Sn₂S₃Se (C2/m), sheet, thickness 1 layer by r²SCAN+D3(BJ) -> cleavage energy 0.28 J/m²
As₂Se₃ (C2/m), sheet, 2 monolayers by SCAN -> IP 5.41 eV
NaLi₃Cr₂O₈ (C2/m) by GGA-PBEsol (remark: doubtful) -> electron band mass 4.41 m₀
TiPBr (P3m1), Si on the P site (Si_P), 1/9 substitution by HSE06 hybrid DFT (remark: doubtful: the k-mesh, or the interpolation on it, may be too coarse) -> computed maximum gap around the Fermi energy 0.823 eV, computed HOMO-LUMO energy gap ΔEHL 0.204 eV
Sb₂Te₃ (R-3m), neutral Sb vacancy (V_Sb), supercell of 35 atoms by PBE+D3(BJ) (remark: doubtful) -> cell spin magnetic moment 0.012 μ_B, maximum site-projected spin moment 0.001 μ_B
K3NaTeSeO6 (P3) by GGA-PBEsol -> electron band mass 1.33 m₀
rock-salt BaO (Fm-3m), (001) surface, 8.4 Å film by r2SCAN meta-GGA -> IP 3.21 eV; vs observed: BaO (Fm-3m): ionisation energy = 5 eV (photoemission threshold)
Ga3AlSb4 (R3m), Si substituting for Ga (site 3 of 3), 16.7% Si by GGA-PBEsol -> lattice parameter a 4.372 Å, lattice constant c 41.80 Å, doped-site bond distance d_avg, averaged over the 4 nearest neighbours 2.612 Å, lattice volume change on a per-atom basis 0.289 %
wurtzite AlP (P63mc), (10-10) surface, 6.6 Å film by PET-OMAD-S+D3(BJ) (machine-learned potential) -> γ_surf 1.15 J/m²
FeOCl (Pmmn), sheet, 2 monolayers by rVV10 (remark: not the ground state) -> WF 6.56 eV
Co₂NiAl (I4/mmm), (100) surface plane, 3.6 Å thick layer by GGA-PBE -> γ_surf 2.10 J/m²
Bi₂Te₂S (R3m), sheet, 2 monolayers by GGA-PBEsol -> direction-averaged hole mass mh (harmonic mean) 0.436 m₀
CdZnIn₄O₈ (F-43m), neutral native O interstitial (Oᵢ), supercell of 28 atoms by GGA-PBEsol -> maximum host-atom displacement Δr_max 0.720 Å
CdZnO₂ (R3m), (11-20) surface plane, 10.1 Å thick layer by GGA-PBE -> E_vac − E_CBM 4.96 eV
Ta₂TiC₃ (P-3m1), B on the C site (B_C) (next to 3 Ta and 3 Ti), 1/12 substitution by GGA-PBEsol -> average DOS within approximately ±0.4 eV of the Fermi level 0.303 states/eV per atom
Ga3PAsSb (P3m1) by SevenNet-l3i5 (machine-learned potential) -> second-order elastic constant C44 26.35 GPa